When Cu2PdGeSe4 (space group I-42m) is calculated with DFT-r2SCAN, the bare conduction-electron plasma energy Ep is 2.67 eV, the unscreened plasma energy (minimum over polarisation directions) is 2.50 eV, the ħω of the lowest plasmon is 16.66 eV, the solar absorptance at zero transmittance is 60 %, the daylight transmission at 10 nm thickness is 63 % and the bandwidth of hyperbolic dispersion is 0.00 eV.
When Ba2CaYSe4 (space group P2/m) is calculated with r²SCAN+rVV10, the bare conduction-electron plasma energy Ep is 3.22 eV, the unscreened plasma energy (minimum over polarisation directions) is 3.06 eV, the ħω of the lowest plasmon is 1.39 eV, the onset of interband transitions is 0.67 eV, the width of the transparent region above the plasmon frequency is 1.88 eV and the solar absorptance at zero transmittance is 70 %.
We ran DFT-r2SCAN on Y2InAl2 (space group P4/mbm) and found that its bare conduction-electron plasma energy Ep is 3.35 eV, its ħω of the lowest plasmon is 13.22 eV, its solar absorptance at zero transmittance is 44 %, its daylight transmission at 10 nm thickness is 22 %, its bandwidth of hyperbolic dispersion is 0.00 eV and its interband ε2 averaged over 800–2500 nm is 32.
When Nb4Rh5Ir (space group P-1) is calculated with DFT-r2SCAN, the bare conduction-electron plasma energy Ep is 3.79 eV, the unscreened plasma energy (minimum over polarisation directions) is 3.39 eV, the ħω of the lowest plasmon is 10.08 eV, the solar absorptance at zero transmittance is 35 %, the daylight transmission at 10 nm thickness is 13 % and the bandwidth of hyperbolic dispersion is 0.00 eV.
When TiNi9Si2 (space group P4/mmm) is calculated with DFT-r2SCAN, the bare conduction-electron plasma energy Ep is 2.18 eV, the ħω of the lowest plasmon is 18.46 eV, the localised surface plasmon Q factor (−ε1/ε2) for 633 nm light is 0.35, the solar absorptance at zero transmittance is 36 %, the daylight transmission at 10 nm thickness is 16 % and the bandwidth of hyperbolic dispersion is 0.00 eV.
We ran r²SCAN+rVV10 on Sr2Ca4Bi3F2 (space group I4/mmm) and found that its bare conduction-electron plasma energy Ep is 1.78 eV, its unscreened plasma energy (minimum over polarisation directions) is 0.72 eV, its ħω of the lowest plasmon is 8.76 eV, its solar absorptance at zero transmittance is 72 %, its daylight transmission at 10 nm thickness is 58 % and its bandwidth of hyperbolic dispersion is 0.00 eV.
We ran r²SCAN+rVV10 on rocksalt yttrium bismuthide and found that its bare conduction-electron plasma energy Ep is 2.19 eV, its ħω of the lowest plasmon is 14.93 eV, its solar absorptance at zero transmittance is 58 %, its daylight transmission at 10 nm thickness is 32 % and its interband ε2 averaged over 800–2500 nm is 8.7.
When Sr2PtAs2 (space group C2/m) is calculated with r²SCAN+rVV10, the bare conduction-electron plasma energy Ep is 2.60 eV, the unscreened plasma energy (minimum over polarisation directions) is 0.81 eV, the ħω of the lowest plasmon is 13.53 eV, the solar absorptance at zero transmittance is 60 %, the daylight transmission at 10 nm thickness is 42 % and the bandwidth of hyperbolic dispersion is 0.43 eV.